{"formula": "HfWTi2O8", "sg": "Cmm2", "case": "neutral O vacancy (site 3 of 4), 24-atom cell", "xc": "PBEsol", "mean outward shift of the defect site's first shell of neighbours [Å]": -0.223, "largest shift of a host atom [Å]": 0.310}
{"formula": "ordered Mo0.5W0.5S2", "case": "freestanding sheet", "xc": "HSE06+D3(BJ)-ATM", "ionization energy [eV]": 6.23}